Computed values

nitrided SiO<sub>2</sub> on (001) silicon, Si atom (bonded to 3 O at 1.61 to 1.62 Å and 1 S at 2.10 Å; bonded to the added S; 1.7 Å into the amorphous SiO2 from the interface) at an N dangling bond (backed by two Si) with S in place of the N (charge 0; 2.1 Å into the amorphous SiO2 from the interface) in a stack by r²SCAN ΔSCF on HSE06 geometries (remark: atoms' shifts narrowly missed their lab check; one small model of the interface; the frozen core made Si's shifts 12% too large in test molecules) => core-level Si 2p binding-energy shift (relative to the same atom without the defect) 0.07 eV